Relaxed structures from a DFT study of these cases:
- a bilayer of α-In2Se3-type Ga2Te3 (fourfold side up) on α-In2Se3-type Ga2Te3 (fourfold side down) in AbBcA BcAaB stacking; sites lettered from the bottom, anions in capitals
- a bilayer of α-In2Se3-type Ga2Te3 (fourfold side up) on α-In2Se3-type Ga2Te3 (fourfold side down) in AbBcA CaBbC stacking; sites lettered from the bottom, anions in capitals
- a bilayer of α-In2Se3-type Ga2Te3 (fourfold side up) on α-In2Se3-type Ga2Te3 (fourfold side down) midway between AbBcA BcAaB and AbBcA CaBbC stacking; sites lettered from the bottom, anions in capitals
- a bilayer of α-In2Se3-type Ga2Te3 (fourfold side up) on α-In2Se3-type Ga2Te3 (fourfold side down) in AbBcA AbCcA stacking; sites lettered from the bottom, anions in capitals
- a bilayer of α-In2Se3-type Ga2Te3 (fourfold side up) on α-In2Se3-type Ga2Te3 (fourfold side down) sliding from AbBcA BcAaB to AbBcA CaBbC stacking; sites lettered from the bottom, anions in capitals
- a bilayer of α-In2Se3-type Ga2Te3 (fourfold side up) on α-In2Se3-type Ga2Te3 (fourfold side down) with its upper layer shifted 5/12 of the cell's long diagonal from AbBcA AbCcA stacking; sites lettered from the bottom, anions in capitals
- a bilayer of α-In2Se3-type Ga2Te3 (fourfold side up) on α-In2Se3-type Ga2Te3 (fourfold side down) with its upper layer shifted 5/6 of the cell's long diagonal from AbBcA AbCcA stacking; sites lettered from the bottom, anions in capitals

They can include metastable forms, forms that only their symmetry keeps from distorting, and reference structures, such as a clean host or a free molecule. Many lattices were held, and may come from another functional.

A free-standing sheet (4 Ga and 6 Te atoms), relaxed in r2SCAN+rVV10:
10
Lattice="3.5448 -2.0466 0 3.5448 2.0466 0 0 0 31" pbc="T T F"
Te 0 0 6.51
Ga 2.363 0 7.753
Te 2.363 0 10.299
Ga 4.726 0 12.015
Te 0 0 13.4
Te 0 0 17.6
Ga 2.363 0 18.985
Te 4.726 0 20.701
Ga 4.726 0 23.247
Te 0 0 24.49

A free-standing sheet (4 Ga and 6 Te atoms), relaxed in r2SCAN+rVV10 with the layers' lateral shift held:
10
Lattice="3.5448 -2.0466 0 3.5448 2.0466 0 0 0 31" pbc="T T F"
Te 1.108 0 6.582
Ga 3.518 0 7.835
Te 2.418 0 10.115
Ga 3.589 0 12.39
Te 5.909 0 13.658
Te 2.362 0 17.342
Ga 4.682 0 18.61
Te 5.853 0 20.885
Ga 4.753 0 23.165
Te 0.074 0 24.418

A free-standing sheet (4 Ga and 6 Te atoms), relaxed in r2SCAN+rVV10:
10
Lattice="3.5448 -2.0466 0 3.5448 2.0466 0 0 0 31" pbc="T T F"
Te 0 0 6.961
Ga 2.363 0 8.204
Te 2.363 0 10.751
Ga 4.726 0 12.467
Te 0 0 13.852
Te 2.363 0 17.148
Ga 4.726 0 18.533
Te 0 0 20.249
Ga 0 0 22.796
Te 2.363 0 24.039

A free-standing sheet (4 Ga and 6 Te atoms), relaxed in r2SCAN+rVV10 with the layers' lateral shift held:
10
Lattice="3.5448 -2.0466 0 3.5448 2.0466 0 0 0 31" pbc="T T F"
Te 6.873 0 6.945
Ga 2.147 0 8.187
Te 2.381 0 10.721
Ga 4.94 0 12.463
Te 0.202 0 13.843
Te 2.752 0 17.157
Ga 5.104 0 18.537
Te 0.573 0 20.279
Ga 0.807 0 22.813
Te 3.17 0 24.055

A free-standing sheet (4 Ga and 6 Te atoms), relaxed in r2SCAN+rVV10 with the layers' lateral shift held:
10
Lattice="3.5448 -2.0466 0 3.5448 2.0466 0 0 0 31" pbc="T T F"
Te 6.808 0 6.893
Ga 2.081 0 8.134
Te 2.389 0 10.66
Ga 5.003 0 12.415
Te 0.26 0 13.793
Te 3.284 0 17.207
Ga 5.631 0 18.585
Te 1.155 0 20.34
Ga 1.463 0 22.866
Te 3.826 0 24.107

A free-standing sheet (4 Ga and 6 Te atoms), relaxed in r2SCAN+rVV10 with the layers' lateral shift held:
10
Lattice="3.5448 -2.0466 0 3.5448 2.0466 0 0 0 31" pbc="T T F"
Te 1.096 0 6.3
Ga 3.505 0 7.551
Te 2.414 0 9.834
Ga 3.603 0 12.1
Te 5.925 0 13.368
Te 5.3 0 17.632
Ga 0.533 0 18.9
Te 1.722 0 21.166
Ga 0.631 0 23.449
Te 3.04 0 24.7

A free-standing sheet (4 Ga and 6 Te atoms), relaxed in r2SCAN+rVV10:
10
Lattice="3.5448 -2.0466 0 3.5448 2.0466 0 0 0 31" pbc="T T F"
Te 0 0 6.892
Ga 2.363 0 8.134
Te 2.363 0 10.682
Ga 4.726 0 12.395
Te 0 0 13.779
Te 4.726 0 17.221
Ga 0 0 18.605
Te 2.363 0 20.318
Ga 2.363 0 22.866
Te 4.726 0 24.108

A free-standing sheet (4 Ga and 6 Te atoms), relaxed in r2SCAN+rVV10 with the layers' lateral shift held:
10
Lattice="3.5448 -2.0466 0 3.5448 2.0466 0 0 0 31" pbc="T T F"
Te 6.701 0 6.8
Ga 1.973 0 8.04
Te 2.385 0 10.55
Ga 5.123 0 12.345
Te 0.361 0 13.717
Te 5.547 0 17.283
Ga 0.785 0 18.655
Te 3.523 0 20.45
Ga 3.935 0 22.96
Te 6.296 0 24.2

A free-standing sheet (4 Ga and 6 Te atoms), relaxed in rev-vdW-DF2:
10
Lattice="3.5668 -2.0593 0 3.5668 2.0593 0 0 0 32" pbc="T T F"
Te 0 0 7.004
Ga 2.378 0 8.269
Te 2.378 0 10.846
Ga 4.756 0 12.567
Te 0 0 13.974
Te 0 0 18.026
Ga 2.378 0 19.433
Te 4.756 0 21.154
Ga 4.756 0 23.731
Te 0 0 24.996

A free-standing sheet (4 Ga and 6 Te atoms), relaxed in rev-vdW-DF2 with the layers' lateral shift held:
10
Lattice="3.5668 -2.0593 0 3.5668 2.0593 0 0 0 32" pbc="T T F"
Te 1.139 0 7.097
Ga 3.575 0 8.374
Te 2.401 0 10.649
Ga 3.598 0 12.953
Te 5.932 0 14.246
Te 2.391 0 17.754
Ga 4.724 0 19.047
Te 5.922 0 21.351
Ga 4.747 0 23.626
Te 0.05 0 24.903

A free-standing sheet (4 Ga and 6 Te atoms), relaxed in rev-vdW-DF2:
10
Lattice="3.5668 -2.0593 0 3.5668 2.0593 0 0 0 32" pbc="T T F"
Te 0 0 7.521
Ga 2.378 0 8.786
Te 2.378 0 11.367
Ga 4.756 0 13.086
Te 0 0 14.503
Te 2.378 0 17.497
Ga 4.756 0 18.914
Te 0 0 20.633
Ga 0 0 23.214
Te 2.378 0 24.479

A free-standing sheet (4 Ga and 6 Te atoms), relaxed in rev-vdW-DF2 with the layers' lateral shift held:
10
Lattice="3.5668 -2.0593 0 3.5668 2.0593 0 0 0 32" pbc="T T F"
Te 6.825 0 7.534
Ga 2.066 0 8.798
Te 2.422 0 11.352
Ga 5.055 0 13.117
Te 0.277 0 14.525
Te 2.695 0 17.475
Ga 5.051 0 18.883
Te 0.55 0 20.648
Ga 0.906 0 23.202
Te 3.281 0 24.466

A free-standing sheet (4 Ga and 6 Te atoms), relaxed in rev-vdW-DF2 with the layers' lateral shift held:
10
Lattice="3.5668 -2.0593 0 3.5668 2.0593 0 0 0 32" pbc="T T F"
Te 6.637 0 7.555
Ga 1.873 0 8.819
Te 2.489 0 11.324
Ga 5.217 0 13.124
Te 0.429 0 14.529
Te 3.138 0 17.471
Ga 5.484 0 18.876
Te 1.078 0 20.676
Ga 1.694 0 23.181
Te 4.064 0 24.445

A free-standing sheet (4 Ga and 6 Te atoms), relaxed in rev-vdW-DF2 with the layers' lateral shift held:
10
Lattice="3.5668 -2.0593 0 3.5668 2.0593 0 0 0 32" pbc="T T F"
Te 0.404 0 7.35
Ga 2.787 0 8.613
Te 2.365 0 11.148
Ga 4.368 0 12.987
Te 6.721 0 14.366
Te 4.574 0 17.634
Ga 6.927 0 19.013
Te 1.796 0 20.852
Ga 1.374 0 23.387
Te 3.757 0 24.65

A free-standing sheet (4 Ga and 6 Te atoms), relaxed in rev-vdW-DF2:
10
Lattice="3.5668 -2.0593 0 3.5668 2.0593 0 0 0 32" pbc="T T F"
Te 0 0 7.426
Ga 2.378 0 8.692
Te 2.378 0 11.273
Ga 4.756 0 13
Te 0 0 14.421
Te 4.756 0 17.579
Ga 0 0 19
Te 2.378 0 20.727
Ga 2.378 0 23.308
Te 4.756 0 24.574

A free-standing sheet (4 Ga and 6 Te atoms), relaxed in rev-vdW-DF2 with the layers' lateral shift held:
10
Lattice="3.5668 -2.0593 0 3.5668 2.0593 0 0 0 32" pbc="T T F"
Te 6.744 0 7.324
Ga 1.986 0 8.587
Te 2.379 0 11.132
Ga 5.157 0 12.946
Te 0.379 0 14.34
Te 5.565 0 17.66
Ga 0.788 0 19.054
Te 3.566 0 20.868
Ga 3.959 0 23.413
Te 6.335 0 24.676

A free-standing sheet (4 Ga and 6 Te atoms), relaxed in optB86b-vdW:
10
Lattice="3.5587 -2.0546 0 3.5587 2.0546 0 0 0 32" pbc="T T F"
Te 0 0 7.01
Ga 2.372 0 8.277
Te 2.372 0 10.85
Ga 4.745 0 12.568
Te 0 0 13.975
Te 0 0 18.025
Ga 2.372 0 19.432
Te 4.745 0 21.15
Ga 4.745 0 23.723
Te 0 0 24.99

A free-standing sheet (4 Ga and 6 Te atoms), relaxed in optB86b-vdW with the layers' lateral shift held:
10
Lattice="3.5587 -2.0546 0 3.5587 2.0546 0 0 0 32" pbc="T T F"
Te 1.13 0 7.11
Ga 3.561 0 8.39
Te 2.387 0 10.662
Ga 3.6 0 12.955
Te 5.928 0 14.251
Te 2.375 0 17.749
Ga 4.703 0 19.045
Te 5.916 0 21.338
Ga 4.742 0 23.61
Te 0.056 0 24.89

A free-standing sheet (4 Ga and 6 Te atoms), relaxed in optB86b-vdW:
10
Lattice="3.5587 -2.0546 0 3.5587 2.0546 0 0 0 32" pbc="T T F"
Te 0 0 7.52
Ga 2.372 0 8.787
Te 2.372 0 11.364
Ga 4.745 0 13.08
Te 0 0 14.496
Te 2.372 0 17.504
Ga 4.745 0 18.92
Te 0 0 20.636
Ga 0 0 23.213
Te 2.372 0 24.48

A free-standing sheet (4 Ga and 6 Te atoms), relaxed in optB86b-vdW with the layers' lateral shift held:
10
Lattice="3.5587 -2.0546 0 3.5587 2.0546 0 0 0 32" pbc="T T F"
Te 6.818 0 7.525
Ga 2.07 0 8.79
Te 2.423 0 11.34
Ga 5.03 0 13.098
Te 0.266 0 14.505
Te 2.699 0 17.495
Ga 5.053 0 18.902
Te 0.543 0 20.66
Ga 0.895 0 23.21
Te 3.265 0 24.475

A free-standing sheet (4 Ga and 6 Te atoms), relaxed in optB86b-vdW with the layers' lateral shift held:
10
Lattice="3.5587 -2.0546 0 3.5587 2.0546 0 0 0 32" pbc="T T F"
Te 6.608 0 7.567
Ga 1.854 0 8.833
Te 2.503 0 11.326
Ga 5.21 0 13.12
Te 0.432 0 14.525
Te 3.127 0 17.475
Ga 5.466 0 18.88
Te 1.056 0 20.674
Ga 1.705 0 23.167
Te 4.068 0 24.433

A free-standing sheet (4 Ga and 6 Te atoms), relaxed in optB86b-vdW with the layers' lateral shift held:
10
Lattice="3.5587 -2.0546 0 3.5587 2.0546 0 0 0 32" pbc="T T F"
Te 0.374 0 7.375
Ga 2.751 0 8.64
Te 2.356 0 11.177
Ga 4.39 0 12.993
Te 6.737 0 14.378
Te 4.532 0 17.622
Ga 6.879 0 19.007
Te 1.796 0 20.823
Ga 1.401 0 23.36
Te 3.778 0 24.625

A free-standing sheet (4 Ga and 6 Te atoms), relaxed in optB86b-vdW:
10
Lattice="3.5587 -2.0546 0 3.5587 2.0546 0 0 0 32" pbc="T T F"
Te 0 0 7.433
Ga 2.372 0 8.701
Te 2.372 0 11.279
Ga 4.745 0 13.002
Te 0 0 14.423
Te 4.745 0 17.577
Ga 0 0 18.998
Te 2.372 0 20.721
Ga 2.372 0 23.299
Te 4.745 0 24.567

A free-standing sheet (4 Ga and 6 Te atoms), relaxed in optB86b-vdW with the layers' lateral shift held:
10
Lattice="3.5587 -2.0546 0 3.5587 2.0546 0 0 0 32" pbc="T T F"
Te 6.711 0 7.332
Ga 1.962 0 8.597
Te 2.409 0 11.129
Ga 5.147 0 12.931
Te 0.378 0 14.328
Te 5.553 0 17.672
Ga 0.784 0 19.069
Te 3.522 0 20.871
Ga 3.969 0 23.403
Te 6.337 0 24.668

A free-standing sheet (4 Ga and 6 Te atoms), relaxed in LDA:
10
Lattice="3.4968 -2.0189 0 3.4968 2.0189 0 0 0 31" pbc="T T F"
Te 0 0 6.666
Ga 2.331 0 7.91
Te 2.331 0 10.447
Ga 4.662 0 12.133
Te 0 0 13.522
Te 0 0 17.478
Ga 2.331 0 18.867
Te 4.662 0 20.553
Ga 4.662 0 23.09
Te 0 0 24.334

A free-standing sheet (4 Ga and 6 Te atoms), relaxed in LDA with the layers' lateral shift held:
10
Lattice="3.4968 -2.0189 0 3.4968 2.0189 0 0 0 31" pbc="T T F"
Te 0.427 0 7.151
Ga 2.764 0 8.391
Te 2.294 0 10.881
Ga 4.27 0 12.669
Te 6.563 0 14.038
Te 1.596 0 16.962
Ga 3.889 0 18.331
Te 5.865 0 20.119
Ga 5.395 0 22.609
Te 0.738 0 23.849

A free-standing sheet (4 Ga and 6 Te atoms), relaxed in LDA:
10
Lattice="3.4968 -2.0189 0 3.4968 2.0189 0 0 0 31" pbc="T T F"
Te 0 0 7.215
Ga 2.331 0 8.459
Te 2.331 0 11.003
Ga 4.662 0 12.683
Te 0 0 14.097
Te 2.331 0 16.903
Ga 4.662 0 18.317
Te 0 0 19.997
Ga 0 0 22.541
Te 2.331 0 23.785

A free-standing sheet (4 Ga and 6 Te atoms), relaxed in LDA with the layers' lateral shift held:
10
Lattice="3.4968 -2.0189 0 3.4968 2.0189 0 0 0 31" pbc="T T F"
Te 6.704 0 7.274
Ga 2.039 0 8.516
Te 2.406 0 11.032
Ga 4.922 0 12.729
Te 0.246 0 14.133
Te 2.668 0 16.867
Ga 4.985 0 18.271
Te 0.508 0 19.968
Ga 0.875 0 22.484
Te 3.203 0 23.726

A free-standing sheet (4 Ga and 6 Te atoms), relaxed in LDA with the layers' lateral shift held:
10
Lattice="3.4968 -2.0189 0 3.4968 2.0189 0 0 0 31" pbc="T T F"
Te 6.469 0 7.359
Ga 1.797 0 8.604
Te 2.522 0 11.045
Ga 5.111 0 12.761
Te 0.42 0 14.168
Te 3.077 0 16.832
Ga 5.379 0 18.239
Te 0.975 0 19.955
Ga 1.7 0 22.396
Te 4.022 0 23.641

A free-standing sheet (4 Ga and 6 Te atoms), relaxed in LDA with the layers' lateral shift held:
10
Lattice="3.4968 -2.0189 0 3.4968 2.0189 0 0 0 31" pbc="T T F"
Te 0.199 0 7.098
Ga 2.53 0 8.342
Te 2.325 0 10.873
Ga 4.481 0 12.58
Te 6.784 0 13.977
Te 4.289 0 17.023
Ga 6.592 0 18.42
Te 1.755 0 20.127
Ga 1.549 0 22.658
Te 3.88 0 23.902

A free-standing sheet (4 Ga and 6 Te atoms), relaxed in LDA:
10
Lattice="3.4968 -2.0189 0 3.4968 2.0189 0 0 0 31" pbc="T T F"
Te 0 0 7.115
Ga 2.331 0 8.359
Te 2.331 0 10.901
Ga 4.662 0 12.581
Te 0 0 13.987
Te 4.662 0 17.013
Ga 0 0 18.419
Te 2.331 0 20.099
Ga 2.331 0 22.641
Te 4.662 0 23.885

A free-standing sheet (4 Ga and 6 Te atoms), relaxed in LDA with the layers' lateral shift held:
10
Lattice="3.4968 -2.0189 0 3.4968 2.0189 0 0 0 31" pbc="T T F"
Te 6.673 0 7
Ga 2.01 0 8.242
Te 2.342 0 10.756
Ga 4.98 0 12.499
Te 0.313 0 13.882
Te 5.515 0 17.118
Ga 0.848 0 18.501
Te 3.486 0 20.244
Ga 3.818 0 22.758
Te 6.148 0 24

A free-standing sheet (4 Ga and 6 Te atoms), relaxed in r2SCAN+rVV10 with the layers' lateral shift held:
10
Lattice="3.5448 -2.0466 0 3.5448 2.0466 0 0 0 31" pbc="T T F"
Te 2.772 1.203 6.522
Ga 1.556 -0.869 7.78
Te 2.648 -0.317 10.015
Ga 1.813 -1.045 12.31
Te 4.208 -1.018 13.566
Te 2.881 -0.517 17.434
Ga 5.276 -0.489 18.69
Te 4.442 -1.218 20.985
Ga 5.534 -0.666 23.22
Te 4.317 1.355 24.478
